Computed values

Q: What does r²SCAN+rVV10 give for GePS3 (Pc, #7)?
A: The mean distance between the Ge site and its first-shell neighbors is 2.570 Å.

Task: estimate the GGA-PBE result for Sc2BGe2 (I4/mmm) (remark: doubtful).
Answer: mean distance between the Ge site and its first-shell neighbors 1.966 Å

Q: What does GGA-PBEsol give for Ge2WO5 (C2/m, #12)?
A: The mean distance between the Ge site and its first-shell neighbors is 2.178 Å.

Q: What does GGA-PBEsol give for Pd2Au3In2Ge3 (P2/m, #10)?
A: The mean distance between the Ge site and its first-shell neighbors is 2.865 Å.

Q: What does r²SCAN give for GeSnSSe (Amm2, #38) (at a pressure of 6 GPa) (remark: doubtful)?
A: The mean distance between the Ge site and its first-shell neighbors is 2.323 Å.

Q: What does GGA-PBEsol give for Ge2OF5 (C2/m)?
A: The mean distance between the Ge site and its first-shell neighbors is 2.004 Å.